DFT results

- rhombohedral Zr6Ti12O in R-3m: r²SCAN phonon-limited resistivity at 300 K along the most conductive direction (r2SCAN, with any spin-orbit correction) 102.51 uOhm cm
- orthorhombic Sr3Ga8 in Immm: r²SCAN phonon-limited resistivity at 300 K along the most conductive direction (r2SCAN, with any spin-orbit correction) 22.71 uOhm cm
- tetragonal PrCoBN in P4/nmm: r²SCAN phonon-limited resistivity at 300 K along the most conductive direction (r2SCAN, with any spin-orbit correction) 31.27 uOhm cm
- NiRhBe2 in Fm-3m: r²SCAN phonon-limited resistivity at 300 K along the most conductive direction (r2SCAN, with any spin-orbit correction) 3.80 uOhm cm
- PrRu3B2 in P6/mmm: r²SCAN phonon-limited resistivity at 300 K along the most conductive direction (r2SCAN, with any spin-orbit correction) 25.16 uOhm cm
- Nb2BS MAX phase: r²SCAN phonon-limited resistivity at 300 K along the most conductive direction (r2SCAN, with any spin-orbit correction) 17.20 uOhm cm
- hexagonal Zr2GaN in P6_3/mmc: r²SCAN phonon-limited resistivity at 300 K along the most conductive direction (r2SCAN, with any spin-orbit correction) 27.91 uOhm cm
- orthorhombic SrLa4Ni6In11 in Cmmm: r²SCAN phonon-limited resistivity at 300 K along the most conductive direction (r2SCAN, with any spin-orbit correction) 24.57 uOhm cm
- orthorhombic V3Mo2Ru in Cmmm: r²SCAN phonon-limited resistivity at 300 K along the most conductive direction (r2SCAN, with any spin-orbit correction) 9.85 uOhm cm
- cubic Zr4BN3 in Pm-3m: r²SCAN phonon-limited resistivity at 300 K along the most conductive direction (r2SCAN, with any spin-orbit correction) 23.18 uOhm cm
- tetragonal V2B in I4/m: r²SCAN phonon-limited resistivity at 300 K along the most conductive direction (r2SCAN, with any spin-orbit correction) 16.61 uOhm cm
- tetragonal LaPd2Ge2 in I4/mmm: r²SCAN phonon-limited resistivity at 300 K along the most conductive direction (r2SCAN, with any spin-orbit correction) 17.11 uOhm cm